First-principles data

We ran HSE06 on the Si-site vacancy in the interface region of SiO₂ on a 4H-SiC(1-100) substrate (on the 4H-SiC side, 2.8 Å from interface 1, site with 4 C nearest neighbors) (remark: one site in one model; the defect moves or rebonds away from this site; this method missed its lab check) and found that its E(+1/-1) − E_V, with E_V of amorphous SiO₂ is 4.15 eV and its E_C − E_t (+1/-1, a-SiO₂) is 3.32 eV. We ran HSE06 on V_Ga near the SiO₂/GaN(1-100) interface (6.3 Å deep in GaN, measured from interface 1, 4-fold coordinated by N) (remark: one site in one model; this method missed its lab check) and found that its E(-1/-2) − E_V, with E_V of amorphous SiO₂ is 2.74 eV, its E_C − E_t (-1/-2, a-SiO₂) is 4.73 eV, its E_t − E_v (-2/-3), GaN is 2.36 eV, its depth of the (-2/-3) level below the GaN conduction band minimum is 0.85 eV, its E(-2/-3) − E_V, with E_V of amorphous SiO₂ is 3.25 eV and its E_C − E_t (-2/-3, a-SiO₂) is 4.22 eV.